NaBiF4 [I41/amd] / DFT-PBEsol / hole mass (harmonic mean over directions): 3.607 m_e / shear modulus (Hill average): 25.15 GPa / Young's modulus (Hill average): 66.49 GPa / elastic constant C11: 105.5 GPa / elastic constant C12: 31.36 GPa
PbAg$_{2}$GeS$_{2}$Se$_{2}$ [#5] / DFT-PBEsol (remark: without LO-TO splitting) / highest zone-center phonon: 371 cm⁻¹
L12 AgPt$_{3}$, uniaxial strain ∥ [001]: +1.6% / DFT-r2SCAN / lowest optical phonon at the zone centre (negative if imaginary): 115.8 cm⁻¹
AlAgS$_{2}$ [#160] / PET-MAD-S 1.6 (machine-learned potential) / formation energy: -0.85 eV per atom